Germanium at the indium position in wurtzite indium(III) nitride (q = +1) was studied in DFT-r2SCAN, where its Ge–N interatomic distance (4 closest N neighbours) equals 1.92 Å and its force constant k of the Ge–N stretch (4 nearest N atoms) equals 9.0 eV/Å².